Computed values

tricalcium aluminate [No. 139] / hybrid DFT (HSE06) / calculated band gap E_g 4.21 eV
Ba3Bi2O8 [R-3m] / hybrid DFT (HSE06) / calculated band gap E_g 2.93 eV
ordered CdTe0.25Se0.75 [No. 215] / HSE06+D3 / calculated band gap E_g 1.46 eV
ordered Mg0.5Cd0.5Se0.5S0.5 [No. 156] / hybrid DFT (HSE06) / calculated band gap E_g 2.42 eV
Bi2InSe4I [C2/m] / r2SCAN+rVV10 / calculated band gap E_g 1.32 eV
Ga4SnSb2Se [I-42m] / hybrid DFT (HSE06) / calculated band gap E_g 0.67 eV
As2Te2Se [No. 14] / hybrid DFT (HSE06) / calculated band gap E_g 1.70 eV; vs expt.: As2Te2Se (amorphous): optical gap = 0.89 eV (optical absorption edge)
SbClOF8 [No. 33] / hybrid DFT (HSE06) / calculated band gap E_g 5.98 eV
Sr3Sc4O9 [No. 146] / DD-r2SCANH with spin-orbit coupling / calculated band gap E_g 6.05 eV
CaTiF5 [No. 15] / r2SCAN+U+rVV10 / calculated band gap E_g 2.06 eV
BeCdSi2P4 [I-42m] / hybrid DFT (HSE06) / calculated band gap E_g 1.47 eV
Sr2FeH6 [No. 225] / DFT (r2SCAN) / calculated band gap E_g 1.86 eV
Ga3VO7 [No. 160] / hybrid DFT (HSE06) / calculated band gap E_g 5.00 eV
Mg2NbN3 [No. 15] / hybrid DFT (HSE06) / calculated band gap E_g 2.30 eV
Zn2SiO4 [I-42d] / DFT (r2SCAN) / calculated band gap E_g 3.40 eV; vs expt.: Zn2SiO4 (willemite, R-3): band gap = 5.4 eV
BaSc2O4 [C2/c] / hybrid DFT (HSE06) / calculated band gap E_g 5.60 eV